First-principles data

When V_Ni× in Ir3NiSi2 (P-4m2) (24-atom cell) is calculated with r2SCAN-L, the density of states within about 0.4 eV of the Fermi level is 0.666 states/eV per atom.